- Mn3Ca4SbO12 in P-1, No. 2: r2SCAN+U modulus of elasticity in shear 88.9 GPa, Young's modulus 228 GPa, Poisson coefficient 0.28, theoretical density 4.83 g/cm^3, bulk modulus B 176 GPa, elastic anisotropy (universal index) 0.18
- SrPuO8Se2 in P-1, No. 2: r2SCAN shifted to the HSE06 gap refractive index (589 nm, 25° from c) 1.89, principal refractive index at 589 nm (22° from a) 1.95, real part of the refractive index at 589 nm with the electric field 18° off the b axis 2.01
- CaNa3Rb3Br8 in R-3m, No. 166: r2SCAN + spin-orbit coupling magnitude of the valence-band spin splitting 0.00 meV, spin-splitting parameter α of the valence band 0.00 eV Å, conduction-band spin splitting 0.00 meV, coefficient α of the linear-in-k spin splitting in the conduction band 0.00 eV Å
- Ba6AsP2 in C2/m, No. 12: r2SCAN+rVV10 formation energy from the elements -1.06 eV/atom
- NpAg2Cs2Te4 in C2/m, No. 12, 237Np Mössbauer spectrum: r2SCAN+rVV10 Np IS vs. NpAl2 8 mm/s
- BiAgCa2 in P4/mmm, No. 123: r2SCAN+rVV10 3d-projected local density of states at the Fermi level per eV per calcium atom 0.16, 4d-projected local density of states at the Fermi level per eV per silver atom 0.015, 6s-projected local density of states at the Fermi level per eV per bismuth atom 0.009, 6p-projected local density of states at the Fermi level per eV per bismuth atom 0.43
- CuYSe2 in P-421m, No. 113: r2SCAN + spin-orbit coupling magnitude of the valence-band spin splitting 0.00 meV, conduction-band spin splitting 0.00 meV
- Eu2GeO4(CO3) in P-1: hybrid DFT (HSE06) computed band gap 2.75 eV
- Mn(H2PO2)2 in R-3: DFT (r2SCAN) electron eff. mass (ab plane) 3.8 m_e, effective electron mass in the c direction 4.6 m_e
- Cr2CaSe4 in P2/m, No. 10: DFT (r2SCAN) b-axis electron effective mass 0.42 m_e, electron m* at 8° relative to [101] 0.57 m_e, electron m* at 3° relative to [10−1] 1.4 m_e
- Rh9MnW2 in P4/mmm, No. 123: DFT (r2SCAN) saturation magnetization 0.27 T, degree of spin polarisation at the Fermi energy 15 %
- ScZr2Cu4Si4 in Immm: DFT (r2SCAN) resistivity × MFP, worst axis 32.9 ×10⁻¹⁶ Ω m²
- ZrZn6Ba6S14 in I4/mcm, No. 140: r2SCAN+rVV10 ⟨q_Bader⟩(Ba) 1.52 e, ⟨q_Bader⟩(Zn) 0.92 e, ⟨q_Bader⟩(Zr) 2.20 e, ⟨q_Bader⟩(S) -1.20 e
- CaZn2(OH)6·2H2O in P21/c, No. 14: DFT (r2SCAN) b-axis electron effective mass 0.46 m_e, effective electron mass at 5° to the c direction 0.48 m_e, electron mass in a direction 5° away from the perpendicular to the b–c plane 0.50 m_e
- Au12PtPd3 in P4/mmm, No. 123: DFT (r2SCAN) formation energy from the elements -0.06 eV/atom
- AgBi2S3F in P21/m: DFT (r2SCAN) bulk modulus K 42 GPa